With rev-vdW-DF2, we obtain for the band of the symmetric La-O stretch of OH bonded to Hf and two La (one mode per cell) at the reacting site after the step O-H* + O-HfCl3* → (O)2HfCl2* + HCl (earlier: HfCl4 binds at O-H and loses Cl as HCl) on hydroxylated hexagonal La₂O₃(0001) at a coverage of 10.0 OH per nm² (1.2 nm² cell) (remark: not checked against measurements; one of several forms of this termination; the product may have lower forms; less sure, as it couples to atoms that were held) an IR intensity per cell from the dynamic dipole normal to the surface of 1.8 km/mol.

With PBEsol, we obtain for the band of the Al-O stretch of OH bonded to two Al and Hf (mixed with the Al-O stretch of OH bonded to two Al; one mode per cell) at the reacting site after the step O-H* + O-Hf(OH)3* → (O)2Hf(OH)2* + H2O (earlier: HfCl4 binds at O-H and loses Cl as HCl, then H2O replaces the grafted group's Cl with OH, releasing HCl (three times)) on α-Al₂O₃(0001) (hydroxylated, bridging OH: 15.3 nm⁻²) (1.4 nm² cell) (remark: not checked against measurements; the product may have lower forms; less sure, as it couples to atoms that were held) an IR intensity per cell from the dynamic dipole normal to the surface of 15 km/mol.

With PBEsol, we obtain for the band of the antisymmetric Ga-C stretch of CH3 bonded to Ga (one mode per cell) at the reacting site after the step GaMe3 → GaMe2* + Me* on clean Ir(111) (1.0 nm² cell) (remark: not checked against measurements; the product may have lower forms) an IR intensity per cell from the dynamic dipole normal to the surface of 0.2 km/mol.

With PBEsol, we obtain for the band of the bend of OH bonded to Si (mixed with the Si-O stretch of OH bonded to Si; motion of the slab's own bonds; one mode per cell) at the reacting site before the step O-H* + Si(nPr)Cl3 → O-SiCl3* + C3H8 on α-cristobalite SiO2(101) with 4.9 single silanols per nm² (1.6 nm² cell) (remark: not checked against measurements; rough, from few k-points) a sum of the two in-plane components of the infrared intensity per cell of 110 km/mol.

Calculations on the band of the bend of OH bonded to Ga and In (the lower in wavenumber of 2 such; one mode per cell) at the reacting site before the step O-MoO2Cl* + H2O → O-MoO2(OH)* + HCl (earlier: MoO2Cl2 binds at O-H and loses Cl as HCl) on amorphous InGaZnO₄ surface carrying 6.9 × 10¹⁴ OH/cm² (1.2 nm² cell) with rev-vdW-DF2 (remark: not checked against measurements; one small patch, and a learned potential made the glass) yield an IR intensity per cell from the dynamic dipole normal to the surface of 1.9 km/mol.

Calculations on the band of the rock of NH2 bonded to Hf and Si (mixed with the twist of NH2 bonded to Hf and Si; one mode per cell) at the reacting site after the step N-H* + Hf(NEtMe)4 → N-Hf(NEtMe)3* + HNEtMe on Si(100)-(2×1), with one NH2 and one H on each dimer, and every NH2 on the same side of the row (1.2 nm² cell) with rev-vdW-DF2 (remark: not checked against measurements; the product may have lower forms) yield an IR intensity per cell from the dynamic dipole normal to the surface of 1.3 km/mol.

Calculations on the band of the antisymmetric deformation of CH3 bonded to C (4 modes per cell) at the reacting site before the step ZnEt* → Zn* + Et* (earlier: ZnEt2 dissociates at its bond to Et) on clean Ru(0001) (1.0 nm² cell) with r2SCAN+rVV10 (remark: not checked against measurements) yield an IR intensity per cell from the dynamic dipole normal to the surface of 2.1 km/mol.

Calculations on the band of the wag of NH2 bonded to Hf and Si (one mode per cell) at the reacting site after the step N-H* + Hf(NEtMe)4 → N-Hf(NEtMe)3* + HNEtMe on β-Si₃N₄(0001) with surface densities of 6.0 nm⁻² for NH₂ and 6.0 nm⁻² for NH (1.5 nm² cell) with r2SCAN+rVV10 (remark: not checked against measurements; the product may have lower forms) yield an IR intensity per cell from the dynamic dipole normal to the surface of 27 km/mol.

Calculations on the band of the C-C stretch of CH2 bonded to C and Si (mixed with the rock of CH3 bonded to C; wag of CH2 bonded to C and Si; the higher in wavenumber of 2 such; one mode per cell) at the reacting site after the step O-H* + Si(nPr)Cl3 → O-Si(nPr)Cl2* + HCl on hydroxylated m-HfO₂(1̄11) with 2.3 terminal and 2.3 bridging OH groups per nm² (1.3 nm² cell) with PBEsol (remark: not checked against measurements; the product may have lower forms; rough, from few k-points) yield a sum of the two in-plane components of the infrared intensity per cell of 19 km/mol.

Calculations on the band of the antisymmetric N-H stretch of weakly hydrogen-bonded NH2 bonded to Ga (4 modes per cell) at the reacting site before the step N-H* + HfCl4 → N-HfCl3* + HCl on GaN(101̄0) passivated with one NH₂ group on every outermost Ga and one H atom on every outermost N (1.0 nm² cell) with r2SCAN+rVV10 (remark: not checked against measurements) yield an IR intensity per cell from the dynamic dipole normal to the surface of 0.2 km/mol.

Calculations on the band of the skeletal bend at CH bonded to two C and Rh (mixed with the antisymmetric Rh-C stretch of CH bonded to two C and Rh; Rh-C stretch of CH bonded to two C and Rh; the 3rd highest in wavenumber of 3 such; one mode per cell) at the reacting site before the step C5H5* + H* → CpH (earlier: CpH dissociates at a bond to H) on clean Rh(111) (1.0 nm² cell) with r2SCAN+rVV10 (remark: not checked against measurements) yield an IR intensity per cell from the dynamic dipole normal to the surface of 0.0 km/mol.

Calculations on the band of the symmetric Hf-Cl stretch of Cl bonded to Hf (one mode per cell) at the reacting site after the step O-H* + HfCl4 → O-HfCl3* + HCl on Si0.5Ge0.5(100), with OH on each dimer's Si and H on its Ge, on alternate sides of the row (1.2 nm² cell) with r2SCAN+rVV10 (remark: not checked against measurements; one random arrangement of the alloy; the product may have lower forms) yield an IR intensity per cell from the dynamic dipole normal to the surface of 2.4 km/mol.

With rev-vdW-DF2, we obtain for the band of the antisymmetric Al-N stretch of NH bonded to three Al (7 modes per cell) on AlN(10-10), with one F on each top Al and one H on each top N (0.9 nm² cell) (remark: not checked against measurements) an IR intensity per cell from the dynamic dipole normal to the surface of 2.6 km/mol.

Calculations on the band of the Mo-O stretch of O bonded to three Mg and Mo (mixed with the symmetric Mg-O stretch of O bonded to three Mg and Mo; skeletal bend at Mg bonded to six O; one mode per cell) at the reacting site after the step O-H* + MoO2Cl2 → O-MoO2Cl* + HCl on hydroxylated MgO(111) with 13.1 bridging OH groups per nm² (0.9 nm² cell) with rev-vdW-DF2 (remark: not checked against measurements; the product may have lower forms) yield an IR intensity per cell from the dynamic dipole normal to the surface of 93 km/mol.